{"compound": "c-BN", "system": "S_N", "method": "DD-RSH-CAM", "distance from the S atom to its nearest neighbour, B (charge +1) [Å]": 1.78, "displacement of the S atom from the lattice site (charge +1) [Å]": 0.00}